formula	case	functional	remark	result
amorphous SiO2 with 4.1 OH per nm²	reaction [C7H17NO2Si]H* + MoCl5 → [C7H17NO2Si]MoCl4* + HCl at a full inhibitor layer of (3-aminopropyl)triethoxysilane (bound by APTES + H* → SiC7H18NO2* + C2H6O; 1.4 per nm²), less one molecule per cell,, 1.45 nm² cell, gas at 10 Pa	transition-state theory on r2SCAN+rVV10	not checked against measurements; an unconfirmed saddle; one patch of a glass that a learned potential made; the separated products may be too high; the slab has a lower form; with estimated vibrations	log10 of the net turnover frequency in s⁻¹ at 250 °C, neglecting competing reactions -1.4; log10 of the net turnover frequency in s⁻¹ at 400 °C, neglecting competing reactions -0.9; log10 of the net turnover frequency in s⁻¹ at 550 °C, neglecting competing reactions -0.9
amorphous InGaZnO4 with a low mass density of 4.75 g cm⁻³	O atom (bonded to 2 In, 1 Ga and 1 Zn; 3.03 Å from the defect) at an O vacancy (charge 0; the missing O was bonded to 2 Ga and 1 Zn; nearest metals Ga at 2.1 Å, Ga at 2.4 Å, Zn at 2.6 Å, In at 3.6 Å and In at 3.6 Å)	HSE06 on r2SCAN geometries	such values missed their lab check; a learned potential made the glass	NQCC C_Q for ¹⁷O 3.40 MHz